When the (111) surface of TiGa3 (Pm-3m) (4.5 Å film) is calculated with LDA (remark: doubtful: it includes the strain energy of another functional's geometry), the surface energy is 1.2 J/m2.
When the (11-20) surface of FePd (R-3m) (5.4 Å film) is calculated with PBEsol (remark: doubtful: it includes the strain energy of another functional's geometry), the surface energy is 2.2 J/m2.
We ran LDA on the (10-10) wurtzite CdTe surface (d_slab = 3.9 Å) and found that its surface energy is 0.3 J/m2.
We ran PET-MAD-S 1.6 (machine-learned potential) on Nb at the Ti position in orthorhombic TiTaC (Imma) (substituted fraction x = 1/8) (remark: doubtful: it relaxed to a cell whose proportions differ from the given one's by over 8%) and found that its substitution energy is 0.3 eV.
When monoclinic Sb₂SeTe₂ (Cm) is calculated with PET-MAD-S 1.6+D3(BJ) (machine-learned potential), the lowest optical phonon at the zone centre (negative if imaginary) is 34.12 cm⁻¹.
We ran PBEsol on HfZr2N3 (Immm) and found that its density of states within about 0.4 eV of the Fermi level is 0.312 states/eV per atom, its Drude plasma energy (mean over directions) is 8.155 eV, its resistivity times mean free path, ρλ (mean over directions) is 7.487 10⁻¹⁶ Ω m² and its energy of mixing from HfN and ZrN in the Fm-3m structure is -4.227 meV/atom.
When the (010) orthorhombic CdHgZnTe₃ surface (Imm2) (d_slab = 9.0 Å) is calculated with LDA, the ionization energy is 5.2 eV.
We ran PBEsol on monoclinic Sc₂Al₃GaN₆ (Cm) and found that its mean distance from Sc to its 6 nearest neighbours is 2.162 Å and its mean distance from Al to its 6 nearest neighbours is 2.098 Å.
We ran PBE+D3(BJ) on Pt4S2SbSe5 (Pm) (middle pair) and found that its density of states within about 0.4 eV of the Fermi level is 0.290 states/eV per atom and its interaction energy of the pair (negative for attraction) is 0.018 eV.
We ran PBE+D3(BJ) on a 2D form of monoclinic Hf₂Zr₂Se₅Te₃ (Pm) (2 layers thick) and found that its mean distance to the nearest neighbour is 2.719 Å, its height between the outermost atoms is 9.800 Å and its mean spacing of the layers is 6.347 Å.
When monoclinic ordered GaTe₀.₅Se₀.₅ (Cm) is calculated with r2SCAN+D3(BJ), the mean spacing of the layers is 7.337 Å.
We ran optB88-vdW on Ge substituting for Sb in LiZnSb (Pmmn) (under +0.5% of biaxial strain in the (100) plane, 25% Ge) and found that its density of states within about 0.4 eV of the Fermi level is 0.215 states/eV per atom.
When Si at the Sb position in rhombohedral SbI₃ (R-3) ((0001)-oriented, in-plane biaxial strain of -0.5%, 1 of 8 sites doped) is calculated with PBE+D3(BJ), the calculated widest gap near the Fermi level is 1.336 eV and the calculated gap between filled and empty levels is 0.167 eV. As measured, undoped SbI3 (R-3) has a band gap of 2.3 eV.
When As at the Si position (site 1 of 6) in orthorhombic BaLaAuSi₃ (Amm2) (substituted fraction x = 1/12) is calculated with LDA, the substitution energy is -0.7 eV.
When Hf2Ni2SiGe (P-4m2) is calculated with MACE-MPA-0 (machine-learned potential), the volume is 16 Å³/atom.
We ran PET-OMat-S (machine-learned potential) on orthorhombic Pd₃PtS₄ (Fmmm) and found that its volume is 19 Å³/atom.